DFT results

Crystal  Symmetry  System  Theory  Remark  Surface energy [J/m2]  experiment
α-CTa2  P-3m1  (11-20) surface, 7.7 Å film  r2SCAN meta-GGA  doubtful: it includes the strain energy of another functional's geometry  3.69  -
CoCu  #187  (11-20) facet, slab thickness = 5.0 Å  PET-OMat-S (machine-learned potential)  -  1.95  -
TiTaAlC  #164  (11-20) facet, slab thickness = 6.2 Å  SevenNet-l3i5 (machine-learned potential)  -  2.21  -
BAl2As2Sb  #44  (1 0 0) facet, slab thickness = 5.8 Å  PBE+D3(BJ)  doubtful: it includes the strain energy of another functional's geometry  1.01  -
Cd3S2Se  #156  (11-20) facet, slab thickness = 8.5 Å  rev-vdW-DF2  doubtful: it includes the strain energy of another functional's geometry  0.44  -
GeSc2Se2Te2  #44  (0 1 0) facet, slab thickness = 8.7 Å  PW91  doubtful: it includes the strain energy of another functional's geometry  0.25  -
ordered Sb2Se1.5Te1.5  #12  (0 1 0) facet, slab thickness = 8.3 Å  MACE-MPA-0 (machine-learned potential)  -  0.18  -
bcc Ta  -  (0 0 1) facet, slab thickness = 6.6 Å  DFT (PBE)  -  2.74  Ta (Im-3m): mean surface energy = 2.5 J/m² (at the melting point)
L11 NiCu  -  (11-20) facet, slab thickness = 3.7 Å  r2SCAN meta-GGA  doubtful: it includes the strain energy of another functional's geometry  2.14  -
LiCuS  #194  (11-20) facet, slab thickness = 3.9 Å  r2SCAN+D3(BJ)  -  0.77  -
Mg2ZnO3  #71  (0 0 1) facet, slab thickness = 9.1 Å  PET-OMAD-S (machine-learned potential)  -  2.18  -
D019 WCo3  P63/mmc  (0001) surface, 6.1 Å film  MACE-MPA-0 (machine-learned potential)  -  2.63  -